a free-standing (001) film of 6 cation layers cut from tetragonal (P42/nmc) HfO2, indexed on a 3.6 × 3.6 × 5.2 Å cell, with 2 HF taken up on each face per 25 Å² cell; HSE06 on r2SCAN+rVV10 geometries (remark: not checked against measurements; the bare film is only metastable; it may have no barrier to the lower form; only metastable); ΔE_ads per HF vs. the bare slab (exothermic if negative): -1.414 eV
freestanding ZrO₂ membrane with (111) faces and 10 cation layers, derived from the polar oIII polymorph (Pca2_1), c as polar axis, F⁻ bound to the positive polar surface and F on O sites of the negative one, areal density 1 per 46 Å² each; LDA on r2SCAN+rVV10 geometries (remark: not checked against measurements; the bare film is only metastable); formation energy per surface charge pair from the bare film and HF, with H₂O as byproduct (negative values are favorable): -4.224 eV